Calculated properties

## zinc hexafluorostannate (ZnSnF6) [R-3, No. 148]
DFT (r2SCAN) results
elastic constant C11: 52.3 GPa
elastic constant C12: -9.2 GPa
elastic constant C13: 25.9 GPa
elastic constant C33: 87.5 GPa
elastic constant C44: 43.5 GPa
elastic constant C14: -19.2 GPa

## FeRhCu [P4/nmm, No. 129]
DFT (r2SCAN) results
elastic constant C11: 238 GPa
elastic constant C12: 160 GPa
elastic constant C13: 173 GPa
elastic constant C33: 245 GPa
elastic constant C44: 117 GPa
elastic constant C66: 131 GPa

## Ni2Te3Se [C2/m]
r2SCAN+rVV10 results
elastic constant C46: 9.1 GPa

## LaCuGaAl [R3m, No. 160]
DFT (r2SCAN) results
elastic constant C11: 157 GPa
elastic constant C12: 42.2 GPa
elastic constant C13: 39.8 GPa
elastic constant C33: 119 GPa
elastic constant C44: 47.6 GPa
elastic constant C14: 23.4 GPa

## CuNiAlF6 [P-31c, No. 163]
r2SCAN+U results
elastic constant C11: 138 GPa
elastic constant C12: 89.9 GPa
elastic constant C13: 47.1 GPa
elastic constant C33: 67.5 GPa
elastic constant C44: 3.6 GPa
elastic constant C15: -0.3 GPa

## lithium cadmium borate (LiCdBO3) [P-6, No. 174]
DFT (r2SCAN) results
elastic constant C11: 191 GPa
elastic constant C12: 75.5 GPa
elastic constant C13: 56.7 GPa
elastic constant C33: 132 GPa
elastic constant C44: 11.3 GPa

## Sn6TeSe5 [C2/m, No. 12]
r2SCAN+rVV10 results
elastic constant C44: 47.2 GPa
elastic constant C55: 47.2 GPa
elastic constant C66: 28.4 GPa
elastic constant C15: -20.0 GPa
elastic constant C25: 25.0 GPa
elastic constant C35: 2.2 GPa

## CaYAuTe3 [P21/m]
r2SCAN+rVV10 results
elastic constant C11: 59.0 GPa
elastic constant C12: 24.5 GPa
elastic constant C13: 32.8 GPa
elastic constant C22: 91.1 GPa
elastic constant C23: 28.0 GPa
elastic constant C33: 67.2 GPa

## MgGeS3 [P21/c, No. 14]
r2SCAN+rVV10 results
elastic constant C46: -1.0 GPa

## La5AsP4 [Immm, No. 71]
r2SCAN+rVV10 results
elastic constant C44: 35.6 GPa
elastic constant C55: 73.2 GPa
elastic constant C66: 35.7 GPa

## Sc2SnSe4 [C2/m, No. 12]
r2SCAN+rVV10 results
elastic constant C46: -2.1 GPa

## K3PuO4(OH)2·2H2O [P21/c, No. 14]
DFT (r2SCAN) results
elastic constant C44: 14.3 GPa
elastic constant C55: 18.2 GPa
elastic constant C66: 13.9 GPa
elastic constant C15: -1.2 GPa
elastic constant C25: 2.7 GPa
elastic constant C35: -1.7 GPa

## Pd8Al2S [C2/m, No. 12]
DFT (r2SCAN) results
elastic constant C46: 10.2 GPa

## Sr3V2O3S4 [P63]
DFT (r2SCAN) results
elastic constant C11: 76.4 GPa
elastic constant C12: 46.5 GPa
elastic constant C13: 35.4 GPa
elastic constant C33: 99.5 GPa
elastic constant C44: 21.8 GPa

## Y4Mg3 [I4/mmm, No. 139]
DFT (r2SCAN) results
elastic constant C11: 69.5 GPa
elastic constant C12: 17.8 GPa
elastic constant C13: 38.3 GPa
elastic constant C33: 47.4 GPa
elastic constant C44: 45.0 GPa
elastic constant C66: 28.8 GPa

## Y4RuCu3 [P4/mmm]
DFT (r2SCAN) results
elastic constant C11: 145 GPa
elastic constant C12: 52.4 GPa
elastic constant C13: 54.8 GPa
elastic constant C33: 131 GPa
elastic constant C44: 37.8 GPa
elastic constant C66: 34.4 GPa

## HfPdAg [I4mm]
DFT (r2SCAN) results
elastic constant C11: 197 GPa
elastic constant C12: 154 GPa
elastic constant C13: 107 GPa
elastic constant C33: 244 GPa
elastic constant C44: 67.4 GPa
elastic constant C66: 109 GPa

## LaYRhCu [Amm2, No. 38]
DFT (r2SCAN) results
elastic constant C44: 22.5 GPa
elastic constant C55: 30.3 GPa
elastic constant C66: 23.0 GPa

## Sm2SiO4Se [Pbcm]
DFT (r2SCAN) results
elastic constant C11: 214 GPa
elastic constant C12: 79.8 GPa
elastic constant C13: 56.4 GPa
elastic constant C22: 211 GPa
elastic constant C23: 66.1 GPa
elastic constant C33: 210 GPa

## IrPd2Zn5 [I4/mmm, No. 139]
DFT (r2SCAN) results
elastic constant C11: 215 GPa
elastic constant C12: 137 GPa
elastic constant C13: 139 GPa
elastic constant C33: 203 GPa
elastic constant C44: 82.5 GPa
elastic constant C66: 86.0 GPa

## LaSc3 [P-6m2, No. 187]
DFT (r2SCAN) results
elastic constant C11: 77.2 GPa
elastic constant C12: 29.7 GPa
elastic constant C13: 28.0 GPa
elastic constant C33: 72.5 GPa
elastic constant C44: 17.7 GPa

## NiPd4 [R-3m, No. 166]
DFT (r2SCAN) results
elastic constant C11: 293 GPa
elastic constant C12: 142 GPa
elastic constant C13: 116 GPa
elastic constant C33: 314 GPa
elastic constant C44: 58.7 GPa
elastic constant C14: -23.8 GPa

## SrCu2Si [R-3m, No. 166]
DFT (r2SCAN) results
elastic constant C11: 179 GPa
elastic constant C12: 51.3 GPa
elastic constant C13: 21.4 GPa
elastic constant C33: 110 GPa
elastic constant C44: 17.2 GPa
elastic constant C14: 0.8 GPa

## monoclinic NiCo2Se4
DFT (r2SCAN) results
elastic constant C44: 62.5 GPa
elastic constant C55: 47.0 GPa
elastic constant C66: 37.7 GPa
elastic constant C15: -16.5 GPa
elastic constant C25: 6.9 GPa
elastic constant C35: -8.1 GPa